Simulation summary

In3Al2Ga2SbAs6 [Cm] by PBEsol+D3 (remark: doubtful: it includes the strain energy of another functional's geometry) => mixing enthalpy with respect to Cm In3Ga4SbAs6 and Cm In3Al4SbAs6 -1.340 meV atom⁻¹